Calculated properties

We ran HSE06 on r2SCAN geometries on an ordered alloy with Al substituting for 1 of 8 Ga atoms in gallium(III) nitride (GaN) (#186) (B4 parent lattice, cell formula Ga7AlN8, cell symmetry P3m1, total charge 0, tensile axis [0001], uniaxial stress conditions) (remark: on a coarse k-mesh that may miss the band edges) and found that its E_LUMO − E_HOMO at the r²SCAN σ_max (0 in case of carrier doping by the impurity) is 1.94 eV.
We ran r2SCAN+rVV10 on the band of the rock of CH3 bonded to Si (mixed with the antisymmetric Si-C stretch of CH3 bonded to Si; the 2nd highest in wavenumber of 3 such; 2 modes per cell) at the reacting site before the step SiMe3* → SiMe2* + Me* (earlier: SiMe3(NMe2) dissociates at its bond to NMe2) on Al(111) with no preadsorbed species (1.1 nm² supercell) (remark: such values missed their lab check in r2SCAN+rVV10) and found that its lower end of the band's harmonic frequency range is 723 1/cm and its upper end of the band's harmonic frequency range is 728 1/cm.
We ran r2SCAN on HSE06 geometries on an Y–N defect pair (Y_Hf–N_O) in monoclinic hafnium dioxide (#14) (charge +3, spin 1/2, on the O site with 3 Hf at a mean 2.08 Å, about C1 symmetry, nucleus: Hf with 7 O at 2.02 to 2.26 Å and 1 N at 2.58 Å, 2.58 Å from the atom with the most spin) and found that its site spin magnetisation (Voronoi-cell integration) is 0.002 electrons.
When a Sc–Hf defect pair (Sc_Al–Hf_Al) in w-aluminium nitride (ground-state configuration in each charge state) is calculated with DD-r2SCAN (remark: not checked against measurements), the lowest principal elastic dipole moment at charge 0 (positive sign: defect expands the lattice) is 19.9 eV, the middle principal value of the elastic dipole tensor P_ij at q = 0 (positive = expands the crystal) is 23.3 eV and the elastic dipole tensor, max. principal value (q = 0, > 0 for expansion) is 26.4 eV.
We ran r²SCAN on Cr migration by the vacancy mechanism in IrSi (Pnma) (on Ir's site, paired with a vacancy of Ir, axes b < a < c) (remark: not checked against measurements) and found that its E_b(solute–vacancy), with E_b > 0 for attraction is 0.18 eV.
When niobium mononitride (NbN) (#225) (fully relaxed (111)[1-10] shear deformation) is calculated with r²SCAN (remark: in r2SCAN the structure is unstable, or nearly so, even before it's strained), the separation of the niobium–nitrogen neighbours most extended by the load when sheared to 0% strain is 2.206 Å, the separation of the niobium–nitrogen neighbours most extended by the load when sheared to 1.4% strain is 2.212 Å, the separation of the niobium–nitrogen neighbours most extended by the load when sheared to 3.5% strain is 2.222 Å, the separation of the niobium–nitrogen neighbours most extended by the load when sheared to 7% strain is 2.243 Å, the separation of the niobium–nitrogen neighbours most extended by the load when sheared to 8.8% strain is 2.254 Å and the separation of the niobium–nitrogen neighbours most extended by the load when sheared to 9.6% strain is 2.259 Å.
When Ca diffusion along the Σ11 (113)[1-10] symmetric tilt grain boundary in fcc Rh is calculated with RPBE (remark: the same calculation in r2SCAN missed its lab check), the E(substitutional Ca) − E(most stable Ca state there) is 0.09 eV and the energy of the Ca_Rh–V_Rh pair relative to the most stable Ca state there is 0.00 eV.
We ran HSE on a vacancy–In defect pair (Va_Ge–In_Ge) in diamond-cubic germanium (#227) (at the measured lattice, charge 0, spin 1/2, about C2h symmetry, nucleus: Ge with 4 Ge at 2.44 to 2.45 Å, 4.13 Å from the atom with the most spin, mean of 4 alike) (remark: probably depends on the cell's size; sensitive to the k-mesh; the isotropic part lacks core polarization) and found that its ⁷³Ge principal hyperfine coupling constant of smallest magnitude is -7.55 MHz, its ⁷³Ge principal hyperfine coupling constant of intermediate magnitude is -7.75 MHz and its ⁷³Ge principal hyperfine coupling constant (largest in magnitude) is -10.9 MHz.
When the aqueous-phase scission of the Si-C linkage by F⁻ in the Si(OH)3-CH3 cluster representing a low-κ organosilicate dielectric (plus 4 explicit H2O, etchant conc. 1 M, proceeding associatively) is calculated with LC-ωPBE-D3(BJ)/SMD//B3LYP-D4 (remark: this method missed its lab check), the activation free energy at 25 °C (largest rise from the reactants or any earlier minimum) is 173.6 kJ/mol and the per-bond log10 TST rate (rate in s⁻¹) for 1 M etchant at T = 25 °C is -17.6.
We ran r2SCAN+rVV10 on a cluster of 3 antimony atoms on an octahedrally coordinated (1T) PtSe2 monolayer (most stable horizontal arrangement) and found that its min. d(Sb–Sb), intracluster is 2.73 Å, its nearest-neighbor distance to a surface Se atom is 2.83 Å, its Q_Bader of the cluster is 0.34 e, its net Hirshfeld spin moment of the cluster is 0.4 μ_B and its binding energy of the cluster to the surface, relative to the free cluster in the same frozen geometry (positive if bound) is 0.93 eV.
We ran LC-ωPBE-D3(BJ)/SMD//B3LYP-D4 on H3PO4-promoted Si–N hydrolysis of the silicon nitride model cluster SiF3-NHSi(OH)3 in water (extra explicit waters: 3, etchant: 1 M, mechanism: associative, path: alternative to the lowest found) (remark: this method missed its lab check; ωB97M-V's Si-N barriers are far below those from measured etch rates) and found that its activation free energy at 25 °C (largest rise from the reactants or any earlier minimum) is 66.9 kJ/mol.
When an O atom (neighbours Ga at 1.81 Å (which has 4 O), Zn at 1.98 Å (4 O), In at 2.06 Å (5 O)) in amorphous In-Ga-Zn oxide (In:Ga:Zn = 1:2:1) (defect-free, quenched sample 5, 1 eV broadening, energy scale calibrated to ZnO's measured peak) is calculated with r2SCAN with half a core hole (remark: such values missed their lab check; a learned potential made the glass), the O K-edge absorption onset at a cross section of 0.25 Mb is 531.55 eV, the spectral centroid E_c of the oxygen K-edge absorption in the range 528 to 548 eV is 539.04 eV, the O K-edge XAS peak position (1st of 2 peaks) is 535.5 eV and the hν at the 2nd of 2 O K-edge absorption maxima is 538.5 eV.
We ran LC-ωPBE-D3(BJ)/SMD//B3LYP-D4 on the Si–N bond-breaking reaction between H2PO4⁻ and a cluster mimicking silicon nitride (Si(OH)2F-NHSiH3) under aqueous conditions (plus 3 explicit H2O, etchant conc. 1 M, proceeding associatively) (remark: this method missed its lab check) and found that its Gibbs free energy of the reactant complex relative to the separated reactants at 25 °C is -1.9 kJ/mol, its Gibbs free energy change at 25 °C from the separated reactants to transition state 1 (Si-O bond-forming step) is 15.4 kJ/mol, its Gibbs free energy of the first intermediate (adduct) relative to the separated reactants at 25 °C is 2.9 kJ/mol, its relative free energy of the second transition structure (H transfer) at 25 °C, with the sum of the isolated reactants set to zero is 28.9 kJ/mol, its free energy of intermediate 2 (an adduct) with respect to the isolated reactants at 25 °C is -2.6 kJ/mol and its Gibbs free energy of TS3 (Si-N bond cleavage) relative to the separated reactants at 25 °C is 10.2 kJ/mol.
When a Ga atom (bonded to 5 O; to 6 O without the defect; 2.21 Å from the defect) at an O vacancy holding two H (charge +2; as one H on metal and a hydroxyl; the missing O was bonded to 3 In and 1 Ga; nearest metals In at 2.1 Å, Ga at 2.2 Å, In at 2.2 Å, In at 2.5 Å and In at 3.4 Å) in amorphous In-Ga oxide (In:Ga = 3:1) is calculated with HSE06 on r2SCAN geometries (remark: such values missed their lab check; a learned potential made the glass), the gallium-71 quadrupolar coupling C_Q is -15.5 MHz.
We ran rev-vdW-DF2 on Sb_n (n = 5) on bare rutile-phase TiO2(110) (unreacted with the surface) (remark: the same calculation in r2SCAN+rVV10 missed its lab check; depends on the slab's thickness) and found that its energy difference between heaped or upright and flat-lying structures (former minus latter) is -0.74 eV.
When polar orthorhombic (Pca21) Hf0.5Zr0.5O2 with Sc on 6.25% of the cation sites and Cl on 3.12% of the anion sites (stress-free, one quasi-random Hf15Zr15Sc2O62Cl2 cell, single domain, axis 1 the long one and 3 along the polarization as counted from fluorite) is calculated with r²SCAN (remark: not checked against measurements), the piezoelectric tensor element e33 is -1.64 C/m2, the piezoelectric tensor element e31 is -2.10 C/m2, the piezoelectric tensor element e32 is -1.79 C/m2, the piezoelectric tensor element e15 is -0.37 C/m2 and the piezoelectric tensor element e24 is 0.60 C/m2.
When the reaction NiCp(NO)* → Ni(cyclo[CCHCHCHCH])(NO)* + H* on Al/Ni-terminated NiAl(110) precovered with 10.7 H per nm² (0.94 nm² surface supercell) is calculated with harmonic transition-state theory on rev-vdW-DF2 (remark: this method missed its lab check on clean surfaces' barriers; the barrier may be too high, as the path starts above the reactants' lowest state; the layer rearranges into a higher form than its reference, and a lower one may exist; may be too fast, as any rise to the separated fragments isn't counted), the decadic logarithm of the reactive sticking coefficient at 300 °C in the absence of blocking by the layer is -7.7.
We ran CCSD(T)//ωB97X-D3(BJ) on the gas-phase dissociative ionization e⁻ + P(SiMe3)Cl2 → P(SiMe3)Cl + Cl⁺ + 2 e⁻ (remark: not checked against measurements) and found that its thermodynamic threshold energy at 0 K is 16.23 eV.
When wurtzite CdS (P63mc) with Cl on 2.78% of the S sites (5.5×10²⁰ cm⁻³) (periodic array of neutral dopants, at the undoped r2SCAN+rVV10 lattice, no spin-orbit coupling) is calculated with r²SCAN (remark: the same calculation in HSE06 missed its lab check), the Fermi energy referenced to the VBM is 2.557 eV, the shift of the absorption edge to higher energy is 1.042 eV, the electron optical mass is 0.379 m₀ and the bare free-carrier plasmon energy is 1.42 eV.
When 2H-MoTe2 (P63/mmc) with a substitutional Sn_Mo density of 5.4×10²⁰ cm⁻³ (4.17% of the Mo sublattice) (layered bulk, neutral dopants in a periodic supercell, undoped r2SCAN+rVV10 lattice parameters, without SOC) is calculated with r2SCAN on r2SCAN+rVV10 geometries (remark: not checked against measurements), the height of the K conduction valley above the conduction band minimum, undoped host is 0.139 eV, the change on doping of the K conduction-band valley energy relative to E_C is 0.003 eV and the E_v − E_v,K (undoped host) is 0.071 eV.
When Rh diffusion by exchange with a vacancy in pentatitanium trisilicide (Ti5Si3) (#193) (occupying the Ti lattice site, associated with a missing Ti atom) is calculated with PBEsol on r2SCAN geometries (remark: not checked against measurements; activation energies built on it missed their lab check), the diffusion barrier along [001] is 2.93 eV, the E_m (3D), upper bound is 3.50 eV and the highest transition-state energy among the impurity hops, referenced to the ground-state impurity–vacancy complex is 2.93 eV.
We ran PBE0-D3(BJ)//ωB97X-D3(BJ) on the pre-reactive complex for the silylation reaction CoCl2 + Si2H6 → Co(SiH3)Cl + SiH3Cl in the gas phase (spin-3/2 state) (remark: not checked against measurements) and found that its H(298 K) − ΣH(free reactants, 298 K) is -44.0 kJ/mol.
We ran harmonic transition-state theory on optB88-vdW//rev-vdW-DF2 on the reaction Al(CH3CH(CH2)CH3)F* → Al(CH3CH(CH2)CH3)* + F* on Al-terminated Ni2Al3(10-11) (remark: the same calculation in rev-vdW-DF2 missed its lab check on barriers) and found that its log10 k_fwd (s⁻¹) at 200 °C is 10.0, its log10 k_fwd (s⁻¹) at 300 °C is 10.5, its log10 k_fwd (s⁻¹) at 400 °C is 10.9 and its base-10 logarithm of the per-site reverse rate constant in s⁻¹ at 300 °C and unit coverages is 8.0.
When Er replacing Ga (Er_Ga) in IGZO (ZnInGaO4) (#160) (ordered cell, neutral defect density 1e20 cm⁻³) is calculated with HSE06 (partly with r2SCAN force constants) + T-matrix and Boltzmann transport (remark: the same calculation in r2SCAN missed its lab check; the real, disordered material conducts heat much less well), the mean inverse phonon lifetime at 2 THz from defect-induced force-constant changes alone is 2.0 ns⁻¹ and the mean inverse phonon lifetime at 4 THz from defect-induced force-constant changes alone is 25 ns⁻¹.
When tantalum adatom on a free-standing trigonal-prismatic (2H) WS2 monolayer is calculated with r2SCAN+rVV10 (remark: the same atoms are lower as another defect; not checked against measurements), the binding energy of the free neutral atom to the sheet (positive if bound) is 2.58 eV.
When an unsupported 6-cation-layer (111) slab cleaved from ferroelectric o-ZrO2 (Pca21) (polar axis c, with 1 × (OH⁻ added on the positive face and H⁺ added on the negative face), doped with 1 Al for Zr and 1 interstitial H per 46 Å² cell, dopants in the outermost cation layer at the polarization's negative face) is calculated with LDA on r2SCAN+rVV10 geometries (remark: not checked against measurements; includes a lasting rearrangement of the host; sensitive to the arrangement of H), the E_vac offset change vs. undoped film (P+ face minus P− face) is -0.71 eV.
We ran HISS on a vacancy–vacancy defect pair (Va_O–Va_O) in alpha-quartz silicon dioxide (#154) (net spin moment: 0 μB for charge +2, 1 μB for charge +1) (remark: one charge is never the lowest (negative U); an unsure charge correction; other motions may carry the capture; the carrier changes its orbital on the way; such barriers missed their lab check, and real ones can be far lower) and found that its Marcus barrier for electron capture in charge state +2 is 1.20 eV.
When Al on Zn's site next to a vacancy of Zn in wurtzite ZnO (P63mc) (charge -1, C1 symmetry, local vibrational mode: the 2nd highest of 7 found about its light atoms, mainly a stretch of O-Al) is calculated with PBEsol at r2SCAN's lattice (remark: its lab check passed, but had no case like this; the defect has a further local mode, which wasn't calculated), the harmonic vibrational frequency is 655 1/cm.
We ran PBEsol on r2SCAN geometries on Ir hopping between interstitial positions in niobium(IV) carbide (NbC) (#225) (remark: not checked against measurements; the ideal crystal is unstable in this method) and found that its migration energy for three-dimensional diffusion is 2.19 eV, its solution energy at the highest saddle point, relative to bulk Ir is 10.07 eV, its energy of the true interstitial relative to the lowest-energy configuration, in which it occupies a host site is 0.65 eV and its interstitial migration energy E_m along a path that never takes a substitutional site is 1.54 eV.
When a V_O–H complex near the a-Al2O3/1L-MoS2 interface (1.5 Å into the a-Al2O3 from interface 1) is calculated with r2SCAN+rVV10 (remark: one site in one model; includes a wider rearrangement of the stack; a lower structure may be missing; the passivant doesn't stay bonded at the defect; an unsure charge correction; its depth differs with its charge; not checked against measurements), the E_b (>0 bound, free H atom reference) with E_F at the VBM of ML MoS2 is 3.91 eV and the binding energy relative to a free H atom, positive if bound, Fermi level at the gap center of 1L MoS2 is 3.04 eV.
When N2O* dissociation to N2* + O* at the (111) surface of platinum is calculated with RPBE//rev-vdW-DF2, the apparent activation barrier, referenced to the gas-phase reactant is 1.03 eV.
We ran PBE0-D3(BJ)//ωB97X-D3(BJ) on the oxidative addition reaction Pt(CH2CHCH2)2 + GeH4 → PtH(CH2CHCH2)2(GeH3) in the gas phase (remark: the same calculation in ωB97M-V missed its lab check on activation energies) and found that its enthalpy barrier at 298 K with respect to the free reactants on the singlet potential energy surface is 26.5 kJ/mol.